* triethylgallium adsorbed on clean Pd(111), coverage 0.95 per nm², intact: r²SCAN+rVV10 (remark: at best metastable, as a reacted form is lower in r2SCAN+rVV10) deformation energy of the surface 0.01 eV, deformation energy of the adsorbate 0.25 eV, interaction energy of the deformed adsorbate and surface -1.94 eV, nonlocal dispersion term of the adsorption energy -0.82 eV
* CH3CHC* → CH2CHC* + H* on the Sc/Si-terminated ScSi(010) surface (lattice constants c < a < b): harmonic transition-state theory on rev-vdW-DF2 (remark: this method missed its lab check on barriers) log10 of the forward rate constant in s⁻¹ (200 °C) 5.1, log10 of the forward rate constant in s⁻¹ (300 °C) 6.5, log10 of the forward rate constant in s⁻¹ (400 °C) 7.5, log10 of the backward rate constant in s⁻¹ (300 °C, per site at unit coverages) 5.3
* am-Ga2O3, H atom (neighbours Ga at 1.58 Å (which has 3 O), Ga at 1.81 Å (4 O); nearest O at 2.23 and 2.63 Å) at an O vacancy holding one H (charge +1; as H on metal; the missing O was bonded to 3 Ga; nearest metals Ga at 1.7 Å, Ga at 1.9 Å, Ga at 2.3 Å, Ga at 3.0 Å and Ga at 3.7 Å): HSE06 on r²SCAN geometries (remark: such values missed their lab check, which had only other elements; a learned potential made the glass) quadrupole coupling C_Q of ²H 0.096 MHz, field-gradient asymmetry η 0.22
* amorphous Ga-Zn oxide (Ga:Zn = 5:1), O atom (bonded to 2 Ga and 1 Zn; 2.99 Å from the defect) at an O vacancy holding one H (charge +1; as H on metal; the missing O was bonded to 3 Ga; nearest metals Ga at 1.8 Å, Ga at 2.1 Å, Ga at 2.9 Å, Ga at 3.1 Å and Ga at 3.7 Å): DFT-r2SCAN (remark: not checked against measurements; a learned potential made the glass; includes a lasting rearrangement of the glass; without the cell's charged background, about 0.2 eV higher per unit of positive charge; with the core hole its sign may differ) initial-state O 1s binding-energy shift (relative to its element's mean in the defect-free film) -0.19 eV, initial-state O 1s binding-energy shift (relative to the same atom without the defect) 0.31 eV
* amorphous InGaZnO4 surface carrying 6.9 × 10¹⁴ OH/cm², band of the Si-H stretch of SiH2 bonded to N and O (the lower in wavenumber of 2 such; one mode per cell) at the reacting site before the step O-H* + O-SiH2(NEt2)* → (O)2SiH2* + HNEt2 (earlier: SiH2(NEt2)2 binds at O-H and loses NEt2 as HNEt2), 1.2 nm² cell: DFT-PBEsol (remark: such values missed their lab check in r2SCAN+rVV10; one small patch, and a learned potential made the glass) harmonic wavenumber 2052 cm-1
* α-cristobalite SiO2(101) with a single-silanol density of 4.9 nm⁻², reaction Y-O-H* + ZnEt2 → Y-O-ZnEt* + C2H6 (next cycle's ligand exchange; following O-H* + YCp3 → O-Y(C5H5)2* + CpH and then O-Y(C5H5)2* + H2O → O-Y(C5H5)(OH)* + CpH and then O-Y(C5H5)(OH)* + H2O → O-Y(OH)2* + CpH; the grafted Y is bonded to three O and one OH of the surface), 1.63 nm² cell: r²SCAN+rVV10 (remark: this method missed its lab check on barriers; a surface group had already gained or lost an atom, unlike in the equation; the reference surface relaxed to a lower form; the starting fragment isn't quite the equation's) activation barrier (from the adsorbed state) 1.39 eV, transition-state energy (relative to the separated reactants) 0.26 eV, reverse barrier (from the adsorbed products) 1.72 eV, overall barrier (largest rise from any state to a later one, desorption included) 1.39 eV
* CCHCHCCCHCHC* dissociation into CHCHCCCHCHC* and C* on Ir(100): rev-vdW-DF2 C-C distance in the transition state (breaking bond) 2.02 Å, magnitude of the transition state's imaginary frequency (rigid slab) 434 cm-1, net Bader charge on the adsorbate in the transition state -1.20 e, zero-point correction to the forward barrier -0.10 eV
* reaction RuCp2* → Ru(cyclo[CCHCHCHCH])(Cp)* + H* on Ru(0001) precovered with 3.8 CO per nm², 1.59 nm² cell: optB88-vdW//rev-vdW-DF2 (remark: the same calculation in rev-vdW-DF2 missed its lab check on clean surfaces' barriers; any barrier to entering the layer is left out) energy of the transition state relative to the gas-phase reactant -1.10 eV
* anatase TiO2, nickel substitutional on titanium, charge +2, spin 1, about C2 symmetry, nucleus: Ti with 6 O at 1.81 to 2.16 Å, 2.16 Å from the atom with the most spin, mean of 2 alike: DD-PBE0 on HSE06 geometries (remark: not checked against measurements; a lower, rearranged state exists) quadrupole coupling eQVzz/h of ⁴⁷Ti 30.6 MHz
* aqueous cleavage of the Si-O bond of SiF-O at a bridgehead of the cage Si(OSiH2O)3SiH (a cluster model of SiO2) by HF with H3O⁺, 3 further explicit waters, etchant at 1 mol/L, its parts already together, associative path: ωB97M-V/SMD//B3LYP-D4 (remark: this method missed its lab check; the change with temperature is unreliable) Gibbs energy barrier at 80 °C (largest rise from the reactants or any minimum reached first) 77.3 kJ/mol, log10 of the Eyring rate per bond in s⁻¹ (80 °C, 1 mol/L of preassociated etchant) 1.4
* SiCl-elimination step cyclo[C(CH3)(SiCl)CHCHCHCH]* → (MeCp)* + SiCl* on an Si-terminated HfSi(210) slab (cell axes ordered b < c < a): RPBE//rev-vdW-DF2 (remark: a lower path, on which other bonds change too, may exist) activation barrier from the adsorbed reactant 0.63 eV
* β-PbF2 (111) facet, reaction PbCl* + F* → Pb vacancy + PbFCl(g) at a top Pb atom (originally bonded to 7 F), 1.35 nm² cell: ωB97M-V//r²SCAN+rVV10 (remark: not checked against measurements; may include a rearrangement of the surface; the vacancy's form may be peculiar to r2SCAN+rVV10) desorption energy of the etch product 2.92 eV
* amorphous indium gallium oxide with an atomic In:Ga ratio of 1:2, Ga atom (bonded to 5 O; to 4 O without the defect; 3.91 Å from the defect) at interstitial H (charge -1; as H on metal; nearest metals Ga at 1.7 Å, In at 1.9 Å, Ga at 3.0 Å, Ga at 3.3 Å and In at 3.3 Å): LAK on r²SCAN geometries (remark: such values missed their lab check; a learned potential made the glass; usually not the lowest form at this charge) quadrupole coupling C_Q of ⁷¹Ga -21.8 MHz
* orthorhombic HfO2 [Pca2_1], hydrogen in an interstitial position adjacent to an yttrium substitutional on hafnium, charge +1, spin 1/2, about C1 symmetry, nucleus: O with 2 Hf at 2.10 to 2.15 Å, 1 O at 2.36 Å and 1 Y at 2.39 Å, with the most spin: DFT-HSE06 (remark: the electron may be partly the host's own) isotropic ¹⁷O hyperfine coupling a -50.4 MHz, axial ¹⁷O hyperfine coupling b (A∥ = a + 2b) -99.5 MHz, quadrupole coupling eQVzz/h of ¹⁷O -10.9 MHz, field-gradient asymmetry η 0.13, net spin on the atom (in its Voronoi cell) 0.640 electrons, net s spin on the atom (in its PAW sphere) 0.011 electrons
* pristine AlN(10-10), ordered monolayer of the amine C12H27N (R-NH2 → RNH2*, R = dodecyl), 4.32 molecules per nm², 2 per cell: rev-vdW-DF2 (remark: this kind of calculation missed its lab check; protons moved, so the layer isn't quite the equation's product) monolayer thickness (from the uncoated surface's top atom to the molecules', not counting H) 13.3 Å
* gas-phase dissociative ionization e⁻ + YCl2(NMe2) → YCl(NMe2) + Cl⁺ + 2 e⁻: PBE0-D3(BJ)//ωB97X-D3(BJ) (remark: not checked against measurements) thermochemical threshold energy at 0 K 18.32 eV